Computed values

## Cu substituting for Mo at the coincidence interface of tetragonal MoSi2(110) with N-terminated TiN(111), substituting on the most open Mo site, one solute atom per 0.71 nm², matched at 4:9 surface cells, rotated by 0.1°, TiN strained by 0.9% and 0.6%
r²SCAN results
remark: not checked against measurements; an idealized interface, with no sites tried inside the TiN
segregation energy from a substitutional site in bulk MoSi2 (negative if bound): -0.84 eV

## Cl substituting for Mo at the coincidence interface of tetragonal MoSi2(110) with N-terminated WC-type TaN(0001), substituting on the most compressed Mo site, one solute atom per 0.71 nm², matched at 4:9 surface cells, rotated by 0.1°, TaN strained by 2.8% and 2.5%
r²SCAN results
remark: not checked against measurements; an idealized interface, with no sites tried inside the TaN
segregation energy from a substitutional site in bulk MoSi2 (negative if bound): -4.29 eV

## titanium substituted on an Si site at the coincidence interface of tetragonal MoSi₂(110) with Si-terminated 3C-polytype SiC(111), substituting for Si 0.8 Å from the interface plane, one solute atom per 0.71 nm², matched at 4:9 surface cells, rotated by 0.1°, SiC strained by -2% and -2.3%
r²SCAN results
remark: not checked against measurements; an idealized interface, with no sites tried inside the SiC
segregation energy from a substitutional site in bulk MoSi2 (negative if bound): -1.43 eV